[MS-PBEl] S2SeTeW2 [Imm2]: calculated band gap = 0.17 eV
[r2SCAN] Ti4N5 [I4/m], (100) surface, 9.9 Å film: density of states within about 0.2 eV of the Fermi level = 0.183 states/eV per atom
[N12] FeB [Cmcm], Mo substituting for Fe, 1 in 12: density of states within about 0.4 eV of the Fermi level = 0.774 states/eV per atom, spin polarisation near the Fermi level = -41.60 %, net spin moment of the cell = 16.43 μB, largest spin moment on one atom = 1.642 μB
[TPSS] InSnTe, gallium substituting for tin in a sheet, substituted fraction x = 1/8 (remark: doubtful): work function = 4.92 eV